First-principles data

[DFT-r2SCAN] amorphous InGaZnO4 of low density (4.75 g/cm³), O atom (bonded to 3 In and 1 Zn; to 2 In and 1 Zn without the defect; 3.85 Å from the defect) at interstitial H (charge -1; as a hydroxyl; nearest metals Zn at 2.4 Å, In at 2.6 Å, In at 2.6 Å, In at 2.9 Å and Zn at 3.2 Å) (remark: such values missed their lab check; a learned potential made the glass; it may ionize in a larger cell; metals trap two of the electrons, and in HSE06 such forms are almost never as stable as charge +1): ¹⁷O quadrupolar coupling constant C_Q = -2.61 MHz, quadrupole asymmetry parameter η = 0.65